Crystal  System  Method  Remark  Result
N2O adsorbed on bare anatase TiO2(101)  coverage 0.86 per nm², intact  r2SCAN+rVV10  -  adsorption energy (negative if bound) -0.52 eV
H₂S on GaAs(110) with full OH coverage of the top Ga atoms and full H coverage of the top As atoms (one per atom)  associative (non-dissociative) adsorption at 0.74 nm⁻²  ωB97M-V//r2SCAN+rVV10  not checked against measurements; the surface is metastable, as it has a lower form; at best metastable, as a reacted form is lower in r2SCAN+rVV10  adsorption energy (negative if bound) -0.37 eV
NF₃ adsorption on Si(100)-2×1 with a single Cl on each atom of every dimer  associative (non-dissociative) adsorption at 0.85 nm⁻²  ωB97M-V//r2SCAN+rVV10  not checked against measurements; at best metastable, as a reacted form is lower in r2SCAN+rVV10  adsorption energy (negative if bound) -0.16 eV
AlHCl₂_ads on cobalt (0001)  -  r2SCAN+rVV10//rev-vdW-DF2  the same calculation in rev-vdW-DF2 missed its lab check; a bond is so stretched that an adsorbate may be little more than its pieces; some starts fell apart, so it may be short-lived  adsorption energy (negative if bound) -2.08 eV; formation energy (against Al(s), HCl(g) and H2(g)) -3.76 eV
NF3 adsorbed on α-cristobalite SiO2(101) with 2.4 OSiMe3 and 2.4 OH per nm²  coverage 0.61 per nm², intact  HSE06-D3//r2SCAN+rVV10  not checked against measurements; one of several forms of this termination; at best metastable, as a reacted form is lower in r2SCAN+rVV10  adsorption energy (negative if bound) -0.13 eV
GeCl₄ on 2×1-reconstructed Si₀.₅Ge₀.₅(100) with both atoms of each dimer capped by one H  associative (non-dissociative) adsorption at 0.82 nm⁻²  ωB97M-V//r2SCAN+rVV10  not checked against measurements; one random arrangement of the alloy; at best metastable, as a reacted form is lower in r2SCAN+rVV10  adsorption energy (negative if bound) -0.47 eV
WF₆/hydroxylated m-ZrO₂(1̄11), bridging OH density 4.5 nm⁻²  associative (non-dissociative) adsorption at 0.75 nm⁻²  RPA@PBEsol//r2SCAN+rVV10  not checked against measurements; a bond of the surface opens  adsorption energy (negative if bound) -2.62 eV
NbCl₅ on an otherwise clean Ir(111) surface  associative (non-dissociative) adsorption at 0.98 nm⁻²  vdW-DF2  the same calculation in r2SCAN+rVV10 missed its lab check  adsorption energy (negative if bound) -1.40 eV
SiH₂F₂_ads on molybdenum (111)  -  RPBE//rev-vdW-DF2  the same calculation in rev-vdW-DF2 missed its lab check; some starts fell apart, so it may be short-lived  adsorption energy (negative if bound) -0.85 eV; formation energy (against HF(g), SiH4(g) and H2(g)) -3.07 eV
EtI adsorbed on amorphous HfO2 with 6.7 OH per nm²  associative (non-dissociative) adsorption at 0.84 nm⁻²  HSE06-D3//r2SCAN+rVV10  not checked against measurements; one small patch, and a learned potential made the glass  adsorption energy (negative if bound) -1.03 eV
SiH4 adsorbed on bare tetragonal SrTiO3(001), TiO2-ended  coverage 0.83 per nm², intact  r2SCAN+rVV10  not checked against measurements; the real surface's reconstruction is left out  adsorption energy (negative if bound) -1.39 eV
3-hexyne adsorbed on bare Cu(111)  coverage 0.67 per nm², intact  rev-vdW-DF2  the same calculation in r2SCAN+rVV10 missed its lab check  adsorption energy (negative if bound) -1.52 eV
Al(CH3CH(CH2)CH3)3 adsorbed on Al-terminated Al3Ti(110)  -  RPBE//rev-vdW-DF2  the same calculation in rev-vdW-DF2 missed its lab check  adsorption energy (negative if bound) 0.59 eV; formation energy (against Al(s), CH4(g) and H2(g)) 10.24 eV
MgCp2 adsorbed on amorphous Si3N4 with 4.3 NH2 and 4.3 NH per nm²  coverage 0.86 per nm², intact  RPBE-D3//r2SCAN+rVV10  not checked against measurements; partly dissociated, with a bond stretched by over 18%; one small patch, and a learned potential made the glass; the surface is metastable, as it has a lower form  adsorption energy (negative if bound) -1.46 eV
HCl adsorbed on an amorphous Al₂O₃ surface carrying 7.2 F per nm²  associative (non-dissociative) adsorption at 0.90 nm⁻²  RPA+rSE@PBEsol//r2SCAN+rVV10  not checked against measurements; one small patch, and a learned potential made the glass; the surface is metastable, as it has a lower form; a bond of the surface opens  adsorption energy (negative if bound) -0.59 eV
Ru(acac)3 adsorbed on 4H-SiC(0001), with one OH on each top Si atom  coverage 0.56 per nm², intact  RPBE-D3//r2SCAN+rVV10  not checked against measurements; an idealized termination  adsorption energy (negative if bound) -0.66 eV
adsorbed C₂H₂ on Co/Si-terminated CoSi(100)  -  r2SCAN+rVV10//rev-vdW-DF2  the same calculation in rev-vdW-DF2 missed its lab check; the slab's lower magnetic state isn't used  adsorption energy (negative if bound) -2.26 eV; formation energy (against CH4(g) and H2(g)) 2.65 eV
SiMe3(OMe) adsorbed on TiN(111), with a full layer of O in the places of the next N, and H on one O in three  associative (non-dissociative) adsorption at 1.08 nm⁻²  vdW-DF2  not checked against measurements; an idealized termination  adsorption energy (negative if bound) -0.80 eV
HfCl₄ on unpassivated hexagonal La₂O₃(0001)  associative (non-dissociative) adsorption at 0.83 nm⁻²  RPA@PBEsol//r2SCAN+rVV10  not checked against measurements  adsorption energy (negative if bound) -2.70 eV
C2H4 adsorbed on Al/Sc-terminated Al3Sc(111)  -  optB88-vdW//rev-vdW-DF2  the same calculation in rev-vdW-DF2 missed its lab check  adsorption energy (negative if bound) -0.96 eV; formation energy (against CH4(g) and H2(g)) 1.35 eV
Ni(iPr-dad)2 adsorbed on Al/Ni-terminated NiAl(110) precovered with 12.2 Al per nm²  1.64 nm² cell, iPr-dad: 1,4-diisopropyl-1,4-diazabutadiene  optB88-vdW//rev-vdW-DF2  the same calculation in rev-vdW-DF2 missed its lab check on clean surfaces  adsorption energy (negative if bound) -1.37 eV
atomic O adsorbed on Ru(0001), with a full layer of H in fcc hollows  coverage 0.99 per nm²  rev-vdW-DF2  not checked against measurements; at best metastable, as a reacted form is lower in r2SCAN+rVV10; a bond of the surface opens  adsorption energy (negative if bound) -4.15 eV; adsorption energy (against half a free O2 molecule) -1.07 eV
adsorbed TiI₄ on Si/Ti-terminated Ti₅Si₃(0001)  -  optB88-vdW//rev-vdW-DF2  the same calculation in rev-vdW-DF2 missed its lab check; its magnetic state may differ from rev-vdW-DF2's; the program warned about an electronic state; some starts fell apart, so it may be short-lived  adsorption energy (negative if bound) -3.55 eV; formation energy (against Ti(s), HI(g) and H2(g)) -8.29 eV
Mo(CO)6 adsorbed on Ge(100)-(2×1), with one H on each dimer atom  coverage 0.78 per nm², intact  r2SCAN+rVV10  not checked against measurements  adsorption energy (negative if bound) -0.45 eV
Al(Me-amd)(C₂H₅)₂ on the Al/Ir-terminated IrAl(110) surface  Me-amd: N,N'-dimethylacetamidinate  rev-vdW-DF2  this method missed its lab check  adsorption energy (negative if bound) -2.14 eV; formation energy (against Al(s), CH4(g), NH3(g) and H2(g)) 4.00 eV
SiH₄/CoSi₂(111) (Si-terminated)  -  optB88-vdW//rev-vdW-DF2  the same calculation in rev-vdW-DF2 missed its lab check; an adsorbed state has a lower form, perhaps behind a barrier  adsorption energy (negative if bound) -0.26 eV
CH3C(CH2)CH3 adsorbed on Ru/Si-terminated CsCl-type RuSi(110)  -  r2SCAN+rVV10//rev-vdW-DF2  the same calculation in rev-vdW-DF2 missed its lab check  adsorption energy (negative if bound) -0.95 eV; formation energy (against CH4(g) and H2(g)) 2.75 eV
AlMe2Cl adsorbed on GaN(0001), with OH on three in four of the top Ga atoms and H2O on the rest  associative (non-dissociative) adsorption at 0.95 nm⁻²  RPA+rSE@PBEsol//r2SCAN+rVV10  not checked against measurements; the slab has an unscreened polarization field; counts from the monomer, though the vapour can be largely dimers; the surface is metastable, as it has a lower form  adsorption energy (negative if bound) -1.60 eV
CH₃OH on Cl-precovered Rh(111) (6.0 Cl/nm²)  slab cell with a surface area of 1.01 nm²  RPBE//rev-vdW-DF2  the same calculation in rev-vdW-DF2 missed its lab check on clean surfaces  adsorption energy (negative if bound) 0.00 eV; change in adsorption energy from the clean surface (positive if weaker) 0.03 eV
HCl on an otherwise clean Re(0001) surface  associative (non-dissociative) adsorption at 0.95 nm⁻²  RPBE  the same calculation in r2SCAN+rVV10 missed its lab check; at best metastable, as a reacted form is lower in r2SCAN+rVV10  adsorption energy (negative if bound) -0.04 eV
SiH₂Br₂_ads on tungsten (110)  -  RPBE//rev-vdW-DF2  the same calculation in rev-vdW-DF2 missed its lab check; some starts fell apart, so it may be short-lived  adsorption energy (negative if bound) -1.83 eV; formation energy (against HBr(g), SiH4(g) and H2(g)) -3.21 eV
SiCl₃N(CH₃)₂ adsorbed on Si-terminated MnP-type RhSi(011) (axes b < a < c)  -  rev-vdW-DF2  this method missed its lab check  adsorption energy (negative if bound) -1.01 eV; formation energy (against CH4(g), NH3(g), SiH4(g), HCl(g) and H2(g)) -2.10 eV